Calculations on Ag6Cu3AlIn2 (space group C2/m) with LDA yield an electronic density of states near the Fermi level (within about 0.4 eV) of 0.288 states/eV per atom.
With r2SCAN, we obtain for WS3 (space group P-421m) an electronic density of states near the Fermi level (within about 0.4 eV) of 0.492 states/eV per atom.
Calculations on Ni4PdCoPt2Si4 (space group Amm2) ((001) plane strained biaxially by +1%, remaining dimensions unchanged) with optB86b-vdW yield an electronic density of states near the Fermi level (within about 0.4 eV) of 0.383 states/eV per atom.
Calculations on filled skutterudite Os4LaAs12 with SCAN yield an electronic density of states near the Fermi level (within about 0.4 eV) of 0.561 states/eV per atom.
Calculations on orthorhombic RuSrO3 (under +3.38% shear between [010] and [100]) with r2SCAN (remark: doubtful: the average over energy may be far from the value at the Fermi level itself, and can even change the other way) yield an electronic density of states near the Fermi level (within about 0.4 eV) of 0.819 states/eV per atom.
With r2SCAN, we obtain for Pd9CuSn2 (space group P4/mmm) (+2% uniaxial strain along [110], other dimensions held) an electronic density of states near the Fermi level (within about 0.4 eV) of 0.757 states/eV per atom, a total energy per atom referenced to zero strain of 4.075 meV/atom and a uniaxial tensile stress (negative in compression) of 4.216 GPa.
With r²SCAN-L, we obtain for WMoNb2S6Se2 (space group P1) ((001) biaxial strain, ε = -3%) (remark: doubtful: the cells may differ in a second way, such as a distortion that only some of them made, so their differences needn't come from the stated change) an electronic density of states near the Fermi level (within about 0.4 eV) of 0.484 states/eV per atom.
Calculations on Co4SrBaP8 (space group P4/mmm) with LDA yield an electronic density of states near the Fermi level (within about 0.4 eV) of 0.583 states/eV per atom.
Calculations on Rh2FeS4 (space group P-1) (lattice fixed to that of FeRh2Se4) with LDA yield an electronic density of states near the Fermi level (within about 0.4 eV) of 0.599 states/eV per atom and a largest atomic spin magnetic moment of 2.897 Bohr magnetons.
Calculations on CaTa7O9 (space group P4/mmm) (on the lattice of BaTa7O9) with r2SCAN yield an electronic density of states near the Fermi level (within about 0.4 eV) of 0.201 states/eV per atom, a Voigt–Reuss–Hill shear modulus of 116.8 GPa, an aggregate Young's modulus Y (VRH) of 295.6 GPa, an elastic stiffness c11 of 505.1 GPa, an elastic stiffness c12 of 99.53 GPa and an elastic stiffness c13 of 91.95 GPa.
Calculations on Al2Mo4CN (space group P-31m) with PBEsol yield an electronic density of states near the Fermi level (within about 0.4 eV) of 0.701 states/eV per atom.
With PBEsol, we obtain for Bi5Y6S (space group C2/m) an electronic density of states near the Fermi level (within about 0.4 eV) of 0.260 states/eV per atom.